DFT results

Calculations on B6GaO18ScSr6 (R-3) with DFT (r2SCAN) yield a density of 4.33 g/cm³, an energy above competing phases of -11 meV/atom and a cohesive energy of 6.35 eV/atom.